Q: What does ωB97M-V//r²SCAN+rVV10 give for the reaction O-H* + AlMe3 → O-AlMe2* + CH4 (AlMe3 = trimethylaluminium) on a-SiO2 (4.1 OH/nm²) (surface cell area 1.45 nm²) (remark: r2SCAN+rVV10 missed its lab check on barriers; one patch of a glass that a learned potential made; the slab has a lower form)?
A: The surface reaction barrier starting from the adsorbed state is 0.37 eV and the saddle-point energy relative to the isolated reactants is -0.72 eV.